Formula & System & Method & Remark & ¹¹⁵In nuclear quadrupole coupling constant [MHz] & Atomic spin population (Voronoi partitioning) [electrons] \\
\hline
cubic In2O3 & Zn–Al complex (Zn_In–Al_In), charge 0, spin 1/2, on the In site with 6 O at a mean 2.18 Å and the In site with 6 O at a mean 2.19 Å, about C1 symmetry, nucleus: In with 6 O at 2.13 to 2.35 Å, 2.35 Å from the atom with the most spin & DD-PBE0 on HSE06 geometries & a lower, rearranged state exists & 192 & -0.005 \\